DFT results

Crystal, Symmetry, System, Theory, Remark, Result
AsB, #216, pure shear stress on the (111) plane in the [11-2] direction, r2SCAN, on a k-mesh that may miss the band edges, computed band gap (at 0% shear strain) 1.37 eV; computed band gap (at 1.4% shear strain) 1.19 eV; computed band gap (at 3.5% shear strain) 0.91 eV; computed band gap (at 7% shear strain) 0.45 eV; computed band gap (at 10.5% shear strain) 0.00 eV; computed band gap (at 14% shear strain) 0.00 eV
one N atom replacing one Al atom 5.4 Å under the Al-terminated (110) face of Al3Ti, -, relaxed N position: off-site, rev-vdW-DF2, this method missed its lab check on pure metals, "substitution energy (N taken from gaseous NH3 minus 3/2 H2, Al returned to solid Al) 1.30 eV"